Computed values

formula; space group; case; functional; remark; result
Ta diffusion along the Σ5 (310)[001] symmetric tilt grain boundary in bcc Mo; -; -; RPBE; the same calculation in r2SCAN missed its lab check; activation energy including any defect formation (along [1-30]) 3.30 eV
amorphous mixed oxide of indium, gallium and zinc in the atomic proportions 1:4:1; -; "O atom (bonded to 1 In, 2 Ga and 1 Zn; 3.85 Å from the defect) at interstitial H (charge +1; as a hydroxyl; nearest metals Ga at 2.4 Å, Ga at 2.4 Å, Ga at 2.7 Å, In at 3.1 Å and Ga at 3.1 Å)"; HSE06 on r2SCAN geometries; "such values missed their lab check; a learned potential made the glass"; quadrupole coupling C_Q of ¹⁷O 2.01 MHz
cubic Sc2O3; Ia-3; N on O's site, charge +4, C1 symmetry, local vibrational mode: the highest of 2; HSE06 at r2SCAN's lattice; its lab check passed, but had no case like this; harmonic wavenumber 1172 cm-1
cubic TiN (titanium nitride); #225; cleavage through a sheet of Ru on Ti sites in the (100) plane, Ru sheet, 2.79 per nm² or 1 per 4 primitive cells of the plane, charge-balanced cell, separation between atomic planes 2.12 Å apart, outermost atoms Ti and N on either side; r2SCAN+rVV10 on r2SCAN geometries; "not checked against measurements; may depend on the slab's thickness"; "change in the relaxed work of separation per Ru atom (its segregation energy from the crystal to the new surface, negative if it embrittles) -0.48 eV; relative change in the relaxed work of separation (from the pure crystal's) -6.0 %; relaxed work of separation (both faces together) 3.36 J/m²"
AlN (aluminum nitride); -; Nᵢ-Zr_{Al}, charge -1, spin 1/2, about C1 symmetry, nucleus: N with 4 Al at 1.82 to 1.96 Å, 4.5 Å from the atom with the most spin; r2SCAN on HSE06 geometries; this charge is never the stable one; "quadrupole coupling eQVzz/h of ¹⁴N -0.79 MHz; net spin on the atom (in its Voronoi cell) 0.064 electrons"
Ir(111), with a quarter layer of O in fcc hollows (2×2); -; "surface Ir atom (bonded to O and 9 Ir, and to Cl of the adsorbate; 1.0 Å below the adsorbate-free surface's top heavy atom) beside reacted MoCl5 (split into Cl4Mo (on Ir and O) and Cl (on Ir)), coverage 0.98 per nm²"; PBEsol ΔSCF on r2SCAN+rVV10 geometries; "its lab check passed, but had no case like this; other products may be lower"; "core-level Ir 4f7/2 binding energy (from the Fermi level, calibrated to one measured line) 60.90 eV; core-level Ir 4f7/2 binding-energy shift (relative to the substrate's own line) 0.09 eV"
gaseous CBr2I; -; name: dibromoiodomethyl radical; binary-encounter-Bethe (BEB) theory on G0W0 levels//ωB97X-D3(BJ); this method missed its lab check; peak total electron-impact ionization cross section 15.9 Å²
ferroelectric orthorhombic (Pca2_1) Hf₀.₅Zr₀.₅O₂(111) sandwiched between short-circuited Ir(111) electrodes; -; 6 cation planes thick, ordered alloy, fcc Ir strained to fit the film, abrupt single-domain model, polarization counted from cubic fluorite, polarized from bottom to top, with one O vacancy just under cation plane 2 from the bottom (by its place in the cubic fluorite), on a site that is threefold in the bulk, one per 45 Å², neutral cell; LDA on r2SCAN+rVV10 geometries; "not checked against measurements; includes a local reversal of the film's polarization; the defect may be spread over several sites"; vacancy formation energy (relative to O2 at 0 K, uncorrected) 4.68 eV
amorphous Ga-Zn-O with Ga:Zn = 1:5; -; "Zn atom (bonded to 4 O; 3.12 Å from the defect) at an O vacancy holding one H (charge +1; as H on metal; the missing O was bonded to 1 Ga and 2 Zn; nearest metals Zn at 1.7 Å, Zn at 1.9 Å, Ga at 2.4 Å, Zn at 2.8 Å and Zn at 2.8 Å)"; LAK on r2SCAN geometries; "such values missed their lab check; a learned potential made the glass"; quadrupole coupling C_Q of ⁶⁷Zn 28.8 MHz
antipolar o-HfO₂ (Pbca) with 6.25% La cation substitution compensated by 1.56% vacancies on the O sublattice; -; in-plane cell vectors of the polar phase's (001) plane scaled by +2% biaxial strain, own orientation of lowest energy, one special quasi-random Hf₃₀La₂O₆₃ cell; r2SCAN+rVV10; not checked against measurements; energy relative to the polar Pca21 film -20.9 meV per formula unit
amorphous Ga-Zn oxide (Ga:Zn = 1:1); -; "O atom (of a hydroxyl; neighbours Ga at 1.89 Å (which has 4 O), Ga at 2.15 Å (5 O); H at 0.999 Å; 1.0 Å from the defect) at interstitial H (charge +1; as a hydroxyl; nearest metals Ga at 2.4 Å, Zn at 2.6 Å, Zn at 2.6 Å, Ga at 2.6 Å and Zn at 2.7 Å)"; HSE06 ΔSCF on r2SCAN geometries; "a learned potential made the glass; without the cell's charged background, about 0.2 eV higher per unit of positive charge"; core-level O 1s binding-energy shift (relative to its element's mean in the defect-free film) 1.30 eV
amorphous In-Ga oxide (In:Ga = 2:1); -; "O atom (bonded to 1 In and 2 Ga; 3.01 Å from the defect) at interstitial H (charge -1; as a hydroxyl; nearest metals Ga at 2.4 Å, In at 2.7 Å, In at 2.8 Å, Ga at 2.8 Å and In at 3.0 Å)"; r2SCAN; "not checked against measurements; a learned potential made the glass; it may ionize in a larger cell; metals trap two of the electrons, and in HSE06 such forms are almost never as stable as charge +1; without the cell's charged background, about 0.2 eV higher per unit of positive charge; with the core hole its sign may differ"; "initial-state O 1s binding-energy shift (relative to its element's mean in the defect-free film) 0.19 eV; initial-state O 1s binding-energy shift (relative to the same atom without the defect) 0.11 eV"
amorphous mixed oxide of indium, gallium and zinc in the atomic proportions 2:1:3; -; "O atom (neighbours Ga at 1.90 Å (which has 4 O), Zn at 2.04 Å (4 O), Zn at 2.19 Å (4 O), In at 2.21 Å (5 O); 2.19 Å from the defect) at an O vacancy (charge 0; the missing O was bonded to 3 In and 1 Zn; nearest metals In at 2.2 Å, In at 2.3 Å, Zn at 2.4 Å, Zn at 3.2 Å and Zn at 3.2 Å), spectrum broadened by 1 eV, photon energies calibrated using the experimental ZnO peak"; r2SCAN with half a core hole; "not checked against measurements; a learned potential made the glass; it may ionize in a larger cell; includes a lasting rearrangement of the glass"; "peak cross-section of the O K-edge absorption (1st of 2 peaks) 1.24 Mb; peak cross-section of the O K-edge absorption (2nd of 2 peaks) 0.45 Mb"
Zr(NMe2)4 adsorbed on 4H-SiC(0001), with one H on each top Si atom; -; 1.02 intact molecules per nm²; RPBE-D3//r2SCAN+rVV10; not checked against measurements; adsorption energy (negative if bound) -0.69 eV
ordered Hf₀.₅Zr₀.₅O₂; #7; V_{Zr}-Ta_{Hf}, polar orthorhombic phase, alternating Hf/Zr (001) layers, charge state -3; r2SCAN; such values missed their lab check; "initial-state O 1s binding-energy shift from the perfect crystal (one atom 1.2 Å from the defect's centre) -0.21 eV; initial-state O 1s binding-energy shift from the perfect crystal (one atom 2.0 Å from the defect's centre) -0.10 eV; initial-state O 1s binding-energy shift from the perfect crystal (one atom 2.3 Å from the defect's centre) -1.17 eV; initial-state O 1s binding-energy shift from the perfect crystal (one atom 2.7 Å from the defect's centre, the lower in value of 2 sorts there) -1.13 eV; initial-state O 1s binding-energy shift from the perfect crystal (one atom 2.7 Å from the defect's centre, the higher in value of 2 sorts there) -0.25 eV; initial-state O 1s binding-energy shift from the perfect crystal (one atom 2.9 Å from the defect's centre) -0.13 eV"
amorphous In-Ga-O with In:Ga = 1:5; -; O atom (bonded to 3 Ga at 1.78 to 2.03 Å), melt-quench model no. 3, without defects; LAK on r2SCAN geometries; "such values missed their lab check; a learned potential made the glass"; quadrupole coupling C_Q of ¹⁷O 4.49 MHz
adsorbed CHCHCHCHC → adsorbed CHCCHCHC + adsorbed H on η2-CuAl(001) with Al/Cu termination, lattice axes labelled so that b < c < a; -; -; r2SCAN+rVV10//rev-vdW-DF2; not checked against measurements; reaction energy (each species adsorbed separately) 0.47 eV
short-circuited NbN(111)/Al₀.₈₆B₀.₁₄N(0001)/NbN(111) capacitor with a wurtzite film and Nb-terminated electrodes; -; 8 cation planes thick, ordered alloy with zigzag chains of the rarer cation, rock-salt NbN strained to fit the film, single domain, at the interface that the polarization points toward; r2SCAN+rVV10; "not checked against measurements; an electrode reconstructed; an interface reacted; the film reconstructed here"; "areal density of contacts from the film's Al to the electrode's Nb 17.9 per nm²; shortest length of contacts from the film's Al to the electrode's Nb 2.72 Å; mean length of contacts from the film's Al to the electrode's Nb 2.94 Å; areal density of contacts from the film's B to the electrode's Nb 1.8 per nm²; shortest length of contacts from the film's B to the electrode's Nb 2.98 Å; mean length of contacts from the film's B to the electrode's Nb 2.98 Å"
Bi/α-Al₂O₃(0001) (single adatom, clean surface); -; -; transition-state theory on HSE06//r2SCAN+rVV10 with r2SCAN+rVV10's prefactor; the same calculation in r2SCAN+rVV10 missed its lab check on barriers; "rate per path of hopping in the easiest direction (25 °C) 81000 s⁻¹; rate per path of hopping in the easiest direction (100 °C) 2.2e+06 s⁻¹; rate per path of hopping in the easiest direction (250 °C) 9.5e+07 s⁻¹; rate per path of hopping in the easiest direction (400 °C) 7.6e+08 s⁻¹"
anosovite-type tantalum(V) nitride; -; Er_{Ta}, 4c Wyckoff site, 6 N neighbors, mean distance 2.08 Å; r2SCAN with HSE06 band edges; a charge may not be stable; "zero phonon line (electron capture at charge +2) 1.43 eV; relaxation energy (electron capture at charge +2) 0.63 eV; mean phonon energy (electron capture at charge +2) 90 meV; classical barrier to nonradiative capture (electron capture at charge +2) 0.25 eV; emission width at 300 K (electron capture at charge +2) 0.58 eV"
otherwise clean Si₀.₅Ge₀.₅(001)-(2×1) strained to the Si lattice constant (−2.0%); -; "reaction AlCl2* → AlCl* + Cl* (decomposition of an adsorbed fragment; the group's Cl moves to a surface Si atom that is two bonds from its site, and its Al atom bonds to a surface Si atom that is bonded to its site) at the two atoms of one dimer (Si-AlCl2 and Si-Cl), 2.36 nm² surface cell"; HSE06-D3(BJ)//r2SCAN+rVV10; "r2SCAN+rVV10 missed its lab check on barriers; one random arrangement of the alloy; the surface rearranged as it relaxed"; "activation barrier 0.10 eV; reverse barrier -0.01 eV"
thermal ALD of tungsten films on W(110) from W(C₆H₆)₂, with N₂O as the second reactant; -; doses: 10 Pa for 2 s then 100 Pa for 10 s, with 5 s purges; a mean-field microkinetic model on optB88-vdW//rev-vdW-DF2 (worse than guessing on published processes); "this model missed its lab check; the model has no sink for the precursor's carbon, so any that stays limits growth; no sign that the precursor is stable; saturation is unsure, as dense layers rebuild the surface"; highest temperature of the ALD window (scanned from 50 to 400 °C) 400 °C
H₂O on Mo₃Si(110) with Si termination and an O precoverage of 17.7 per nm²; -; surface cell area 1.35 nm²; r2SCAN+rVV10//rev-vdW-DF2; "the same calculation in rev-vdW-DF2 missed its lab check on clean surfaces; the surface itself rearranges; the layer rearranges into a lower form than its reference; the layer has a lower arrangement that the search missed; may include a further rebuilding of the surface"; adsorption energy (negative if bound) -1.98 eV
single Cu adatom on Cu(100) with 25% of the surface-layer atoms replaced by Zr; -; -; transition-state theory on RPBE with r2SCAN+rVV10's prefactor; "not checked against measurements; a lower route may have been missed; the adatom is metastable, as it's lower once it enters or rearranges the surface; the adatom is partly embedded, or the surface buckles under it; the added element's arrangement is assumed"; "rate per path of hopping in the easiest direction (25 °C) 740 s⁻¹; rate per path of hopping in the easiest direction (100 °C) 75000 s⁻¹; rate per path of hopping in the easiest direction (250 °C) 1.4e+07 s⁻¹"